Simulation summary

Calculations on In2Si2O7 (Fd-3m) with r²SCAN yield a CBM effective mass of 0.31 m_e.
With r²SCAN, we obtain for orthorhombic SbO5P (No. 19) a CBM effective mass of 0.51 m_e.
Calculations on trigonal Rb3I2Br (No. 164) with r²SCAN+rVV10 yield a CBM effective mass of 0.36 m_e.
With r²SCAN+U, we obtain for triclinic NpCeNa2Br8 (No. 2) a CBM effective mass of 14.00 m_e.
With r²SCAN, we obtain for Ca2CmO4 (Pbam) a CBM effective mass of 2.90 m_e.
With r²SCAN+rVV10, we obtain for monoclinic MgCuCl4 (No. 14) a CBM effective mass of 24.00 m_e.
With r²SCAN, we obtain for monoclinic SnF2 a CBM effective mass of 0.93 m_e.
With r²SCAN, we obtain for monoclinic ZrHfCa2N4 (No. 10) a CBM effective mass of 0.33 m_e.
Calculations on tetradymite-type Bi2Te2Se (No. 166) with HSE06 + spin-orbit coupling yield a CBM effective mass of 0.15 m_e.
With r²SCAN+rVV10, we obtain for orthorhombic CuYBaTe2S (No. 63) a CBM effective mass of 0.44 m_e.
Calculations on monoclinic SnCoLi2O4 (No. 5) with r²SCAN+U yield a CBM effective mass of 0.43 m_e.
With r²SCAN+rVV10, we obtain for trigonal NpPbLiBr6 (No. 163) a CBM effective mass of 42.00 m_e.
With r²SCAN, we obtain for tetragonal ZnSmAsO (No. 129) a CBM effective mass of 0.28 m_e.
With r²SCAN+rVV10, we obtain for monoclinic OsHgBr6 (No. 15) a CBM effective mass of 4.30 m_e.
Calculations on orthorhombic RhPO4 (No. 74) with r²SCAN yield a CBM effective mass of 1.10 m_e.
With r²SCAN+U+rVV10, we obtain for rhombohedral VBr2 (No. 166) a CBM effective mass of 2.60 m_e.
Calculations on Hg3TaSe2F6 (C2/m) with r²SCAN+rVV10 yield a CBM effective mass of 1.50 m_e.
With r²SCAN, we obtain for RbNa7Co2O6 (C2/m) a CBM effective mass of 0.90 m_e.
With r²SCAN+U, we obtain for monoclinic TaMnBa2O6 (No. 15) a CBM effective mass of 0.99 m_e.
With r²SCAN, we obtain for trigonal Ir2CaP2 (No. 154) a CBM effective mass of 1.00 m_e.
Calculations on monoclinic Ca2O2Br3 (No. 12) with r²SCAN+rVV10 yield a CBM effective mass of 19.00 m_e.
Calculations on monoclinic V2AgNaO4F4 (No. 13) with r²SCAN yield a CBM effective mass of 18.00 m_e.
Calculations on monoclinic VSrI4 (No. 12) with r²SCAN+U+rVV10 yield a CBM effective mass of 2.60 m_e.
With r²SCAN, we obtain for monoclinic TaSrON2 (No. 12) a CBM effective mass of 0.63 m_e.